Simulation summary

* ZrNbF6 in Fm-3m, neutral F vacancy, 32-atom cell: DFT-PBE average nearest-neighbor outward relaxation at the defect site -0.579 Å, largest displacement magnitude among host-lattice atoms 0.662 Å
* AlInO₄Zn in R3m, neutral In antisite on the Al site (In_Al), supercell size: 49 atoms: DFT-PBE average nearest-neighbor outward relaxation at the defect site 0.210 Å, largest displacement magnitude among host-lattice atoms 0.231 Å
* AuCu in P6̄m2, neutral missing Cu atom (v_Cu), supercell size: 36 atoms: DFT-PBE average nearest-neighbor outward relaxation at the defect site 0.017 Å, largest displacement magnitude among host-lattice atoms 0.082 Å
* Al₂GaInO₆ in Cm, neutral In antisite on the Al site (In_Al) (site 1 of 2), supercell size: 30 atoms: DFT-PBEsol average nearest-neighbor outward relaxation at the defect site 0.224 Å, largest displacement magnitude among host-lattice atoms 0.234 Å
* Ge₃Ir₄Si in R3, neutral Si antisite on the Ge site (Si_Ge), supercell size: 32 atoms: DFT-r2SCAN average nearest-neighbor outward relaxation at the defect site -0.029 Å, largest displacement magnitude among host-lattice atoms 0.067 Å
* Ga2AlSb3 in P3m1, neutral Ga vacancy (site 1 of 2), 24-atom cell: DFT-r2SCAN average nearest-neighbor outward relaxation at the defect site -0.216 Å, largest displacement magnitude among host-lattice atoms 0.262 Å
* TaW2MoN4 in P3m1, neutral N vacancy (next to 3 Mo and 1 W), 32-atom cell: DFT-PBEsol average nearest-neighbor outward relaxation at the defect site -0.103 Å, largest displacement magnitude among host-lattice atoms 0.134 Å
* CdPbSnTe₃ in P3m1, neutral Sn antisite on the Te site (Sn_Te) (next to 3 Pb and 3 Sn), supercell size: 24 atoms: DFT-r2SCAN average nearest-neighbor outward relaxation at the defect site -0.098 Å, largest displacement magnitude among host-lattice atoms 0.118 Å
* CGeSn₂ in P4̄m2, neutral C antisite on the Ge site (C_Ge), supercell size: 32 atoms: DFT-PBE average nearest-neighbor outward relaxation at the defect site -0.316 Å, largest displacement magnitude among host-lattice atoms 0.319 Å
* AlAs₃In₃Sb in R3m, neutral Sb antisite on the Al site (Sb_Al), supercell size: 32 atoms: DFT-PBEsol average nearest-neighbor outward relaxation at the defect site 0.226 Å, largest displacement magnitude among host-lattice atoms 0.331 Å
* C₅Hf₂Ta₃ in C2/m, neutral missing Ta atom (v_Ta) (site 2 of 2), supercell size: 30 atoms: DFT-PBE average nearest-neighbor outward relaxation at the defect site 0.090 Å, largest displacement magnitude among host-lattice atoms 0.117 Å
* In5GaP6 in P-4m2, neutral P vacancy (site 1 of 3), 24-atom cell: DFT-PBEsol average nearest-neighbor outward relaxation at the defect site -0.188 Å, largest displacement magnitude among host-lattice atoms 0.398 Å
* Hf3TiO8 in I-42m, neutral Hf vacancy (4-fold site), 24-atom cell: DFT (LDA) average nearest-neighbor outward relaxation at the defect site 0.257 Å, largest displacement magnitude among host-lattice atoms 0.396 Å
* AlAs₄Ga₄P in P1, neutral missing As atom (v_As) (site 1 of 4), supercell size: 30 atoms: DFT-PBE average nearest-neighbor outward relaxation at the defect site -0.255 Å, largest displacement magnitude among host-lattice atoms 0.287 Å
* InO₃Sc in R32, neutral missing In atom (v_In), supercell size: 40 atoms: DFT-PBEsol average nearest-neighbor outward relaxation at the defect site 0.207 Å, largest displacement magnitude among host-lattice atoms 0.268 Å
* Cu₂GaInO₄ in P3̄m1, neutral missing Cu atom (v_Cu), supercell size: 32 atoms: DFT-PBEsol average nearest-neighbor outward relaxation at the defect site 0.066 Å, largest displacement magnitude among host-lattice atoms 0.115 Å